Computed values

* bare Si(001)-2×1, band of the symmetric Si-Cl stretch of Cl bonded to Si (mixed with the motion of the slab's own bonds; Si-Si stretch of Si bonded to three Cl and Si; one mode per cell) at the reacting site after the step SiHCl3(g) → SiCl3* + H* (at the two atoms of one dimer (bare Si and bare Si)), 2.4 nm² per periodic cell: rev-vdW-DF2 (remark: the product may have lower forms) mean length of the stretching bonds 2.069 Å
* Ta(NMe2)5 adsorbed on amorphous Si3N4 with 4.3 NH2 and 4.3 NH per nm², not dissociated, surface concentration 0.86E14 cm-2: r2SCAN+rVV10 (remark: one small patch, and a learned potential made the glass; the surface is metastable, as it has a lower form) deformation energy of the surface 0.03 eV, deformation energy of the adsorbate 0.10 eV, interaction energy of the deformed adsorbate and surface -1.15 eV, nonlocal dispersion term of the adsorption energy -0.82 eV
* AlN(10$\bar{1}$0) fully covered with Al–NH$_{2}$ and N–H groups (one adsorbate per top-layer Al or N), band of the N-H stretch of hydrogen-bonded NH bonded to three Al (one mode per cell) at the reacting site after the step N-H* + SiMe3(NMe2) → N-SiMe3* + HNMe2, 0.9 nm² per periodic cell: DFT-PBEsol (remark: the product may have lower forms) harmonic wavenumber 3060 cm-1
* rutile-type TiO$_{2}$ with 2 substitutional La on the Ti sublattice and 1 vacancy on the O sublattice per 8-formula-unit cell, lowest-energy configuration found, (101) film coherently strained to MoO$_{2}$, space group P1: r2SCAN+rVV10 (remark: not checked against measurements; the rutile cell is probably only metastable; the rutile cell is partly reconstructed; for one orientation of the dopants) share of O in the valence band edge 0.96, share of Ti in the conduction band edge 0.90, share of O in the conduction band edge 0.08
* an isolated pair of neutral He and Cl atoms, lowest electronic state found, the interaction energy over the bare nuclei's repulsion: scalar-relativistic r2SCAN (remark: not checked against measurements) screening function (0.25 Å apart) 0.296, screening function (0.3 Å apart) 0.252, screening function (0.35 Å apart) 0.214, screening function (0.4 Å apart) 0.179, screening function (0.45 Å apart) 0.148, screening function (0.5 Å apart) 0.122
* aqueous-phase [Al(CHO$_{2}$)(H$_{2}$O)$_{5}$]2+, octahedral, singlet, ligand bound by 1 carboxyl O; ligand, in any protonation state: formate: ωB97M-V/SMD//B3LYP-D4 with 12 explicit outer waters total intrinsic atomic orbital charge on the outer waters 0.73 e
* the gas-phase dissociative ionization e⁻ + La(SMe)3 → La(SMe)2⁺ + SMe + 2 e⁻: r2SCAN-D4//ωB97X-D3(BJ) (remark: not checked against measurements) thermochemical threshold energy at 0 K 8.96 eV
* gas-phase ion-pair formation e⁻ + GeF4(NCMe) → GeF3(NCMe)⁺ + F⁻ + e⁻, NCMe: acetonitrile: ωB97M-V//ωB97X-D3(BJ) (remark: not checked against measurements) thermochemical threshold energy at 0 K 8.65 eV
* metathesis reaction SiH$_{3}$N(CH$_{3}$)$_{2}$ + Al(CH$_{3}$)$_{2}$Cl → SiH$_{2}$ClN(CH$_{3}$)$_{2}$ + AlH(CH$_{3}$)$_{2}$ in the gas phase: CCSD(T)//ωB97X-D3(BJ) (remark: not checked against measurements) reaction enthalpy at 298 K 60.2 kJ/mol
* PtAg3 in Pm-3m: DFT-r2SCAN (remark: not checked against measurements) product ρλ of resistivity and mean free path (constant mean free path) 10.5 ×10⁻¹⁶ Ω m²
* isolated system of one neutral silicon atom and one neutral potassium atom, lowest-energy electronic solution found, vs. two non-interacting atoms: scalar-relativistic LDA (remark: not checked against measurements) interaction energy (1.6 Å apart) 6.900 eV, interaction energy (1.8 Å apart) 3.159 eV, interaction energy (2 Å apart) 1.270 eV, interaction energy (2.2 Å apart) -0.103 eV, interaction energy (2.4 Å apart) -1.049 eV, interaction energy (2.6 Å apart) -1.546 eV
* amorphous InGaZnO$_{4}$ (a-InGaZnO$_{4}$), O atom (bonded to 2 In and 1 Zn; 2.64 Å from the defect) at an O vacancy holding two H (charge 0; as two H on metals; the missing O was bonded to 1 Ga and 3 Zn; nearest metals Zn at 1.7 Å, Zn at 1.9 Å, Zn at 2.5 Å, Ga at 3.1 Å and In at 3.4 Å): LAK on r2SCAN geometries (remark: such values missed their lab check; a learned potential made the glass) quadrupole coupling C_Q of ¹⁷O 4.70 MHz
* Al(CH$_{3}$)$_{3}$Cl(ads) → Al(CH$_{3}$)$_{2}$Cl(ads) + CH$_{3}$(ads) on RuAl(100) with Al termination: RPBE//rev-vdW-DF2 (remark: an adsorbate has partly split; only an estimate, as no saddle converged) activation barrier from the adsorbed reactant 0.30 eV
* product complex of the gas-phase reaction Al(CH3CH(CH3)O)(CH3)2 + Si(OCH3)(OSiH3)3 → Al(OSi(OSiH3)3)(CH3)2 + CH3CH(CH3)OCH3, singlet; second reactant: a molecular model of a methoxy group; surface modeled: silica: PW6B95-D3(BJ)//ωB97X-D3(BJ) (remark: not checked against measurements) enthalpy at 298 K relative to the separated reactants -149.6 kJ/mol
* β-SiC, ($\mathrm{V_{Si}}$–$\mathrm{O_{C}}$) defect complex, 3C polytype, charge +1, spin 3/2, about C3v symmetry, nucleus: O with 3 Si at 1.84 to 1.85 Å, part of the defect, 3.5 Å from the atom with the most spin: DFT-HSE06 (remark: a state with opposed spins is lower; not HSE06's ground state) net p spin on the atom (in its PAW sphere) 0.010 electrons
* amorphous In$_{2}$O$_{3}$ (a-In$_{2}$O$_{3}$), O atom (of a hydroxyl; neighbours In at 2.19 Å (which has 5 O), In at 2.25 Å (5 O), In at 2.54 Å (6 O); H at 0.978 Å; 0.98 Å from the defect) at interstitial H (charge +1; as a hydroxyl; nearest metals In at 2.6 Å, In at 2.6 Å, In at 2.6 Å, In at 3.1 Å and In at 3.5 Å), 1 eV smearing, energy calibration from the experimental ZnO peak position: LAK with a full core hole on r2SCAN geometries (remark: such values missed their lab check; a learned potential made the glass) onset of the O K-edge absorption (where the cross-section reaches 0.25 Mb) 533.23 eV, centroid of the O K-edge absorption (over 528 to 548 eV) 539.11 eV, peak energy of the O K-edge absorption (1st of 2 peaks) 535.6 eV, peak energy of the O K-edge absorption (2nd of 2 peaks) 538.9 eV
* the first intermediate in the aqueous cleavage of the Si-O bond of Si(OSiH3)2(OH)-OSiH3 (a cluster model of SiO2) by HF with H3O⁺, 3 further explicit waters, etchant at 1 mol/L, its parts already together, associative path; at this point: adduct: B3LYP-D4/C-PCM Si-O distance (bond to the leaving group) 1.657 Å, Si-F distance (new bond) 1.735 Å, angle between the new bond and the bond to the leaving group 91 degrees
* CHNHCHC(ads) on Ni(111): rev-vdW-DF2 shortest bond from adsorbate C to surface Ni 1.82 Å, C-C bond length within the adsorbate 1.41 Å, longest C-H bond length within the adsorbate 1.10 Å, longest C-N bond length within the adsorbate 1.40 Å, N-H bond length within the adsorbate 1.02 Å
* pseudomorphic ruthenium on hafnium (0001): DFT-PBEsol (remark: the same calculation in r2SCAN+rVV10 missed its lab check on wetting) energy per atom to add monolayer 1 from the unstrained bulk metal (negative if it wets) 0.16 eV, energy per atom to add monolayer 2 from the unstrained bulk metal 1.69 eV, energy per atom to add monolayer 3 from the unstrained bulk metal 0.72 eV, change in surface energy from the first monolayer, against the bulk metal 0.30 J/m², binding energy per atom of the first monolayer against free atoms (positive if bound) 7.60 eV, energy per atom to bury the first monolayer under the substrate's top layer -0.44 eV
* bare monoclinic ZrO2(-111), N atom (bonded to 2 C and Hf, and to Zr of the surface; one of 2 alike) of intact adsorbed Hf(NEtMe)4, coverage 0.75 per nm²: r2SCAN ΔSCF on r2SCAN+rVV10 geometries (remark: its lab check passed, but had no case like this) core-level N 1s binding energy (from the vacuum level of the adsorbate-free surface, calibrated to one measured line) 402.51 eV
* CH$_{2}$/a-HfO$_{2}$ with 6.7 surface OH groups per nm², not dissociated, surface concentration 0.84E14 cm-2: r2SCAN+rVV10 (remark: one small patch, and a learned potential made the glass; at best metastable, as a reacted form is lower in r2SCAN+rVV10; a bond of the surface opens) shortest bond from adsorbate C to surface Hf 2.35 Å, shortest bond from adsorbate C to surface O 1.45 Å, largest change in C-H bond length on adsorption 0.029 Å
* SOCl2 adsorbed on Si0.5Ge0.5(100)-(2×1), with one H on each dimer atom, coverage 0.82 per nm², reacted: split into SOCl (on Si) and Cl (on Ge), 1 S-Cl bond opened: r2SCAN+rVV10 (remark: not checked against measurements; one random arrangement of the alloy; other products may be lower) reactive adsorption energy from the gas (negative if exothermic) -1.64 eV
* gas-phase reaction between SiBr$_{4}$ and CH$_{3}$ yielding SiBr$_{3}$ and CH$_{3}$Br by abstraction: transition-state theory with Eckart tunneling on r2SCAN-D4//ωB97X-D3(BJ) log10 of the rate constant in cm³ molecule⁻¹ s⁻¹ (100 °C, high-pressure limit) -22.3, log10 of the rate constant in cm³ molecule⁻¹ s⁻¹ (200 °C, high-pressure limit) -20.3, log10 of the rate constant in cm³ molecule⁻¹ s⁻¹ (300 °C, high-pressure limit) -19.0, log10 of the rate constant in cm³ molecule⁻¹ s⁻¹ (400 °C, high-pressure limit) -18.0
* TaTe4 in P4/mcc, r2SCAN structure: r2SCAN with spin–orbit coupling + Boltzmann transport with a constant mean free path (remark: the same calculation in r2SCAN missed its lab check; without dispersion, so weakly bound layers or chains may lie too far apart; so anisotropic that a polycrystal's value can lie far from the mean) ordinary weak-field Hall coefficient at 295 K (negative if electron-like) (field along a) -6.68 ×10⁻¹⁰ m³/C, ordinary weak-field Hall coefficient at 295 K (negative if electron-like) (field along c) -30.4 ×10⁻¹⁰ m³/C, ordinary weak-field Hall coefficient at 295 K (negative if electron-like) (averaged over directions) -14.6 ×10⁻¹⁰ m³/C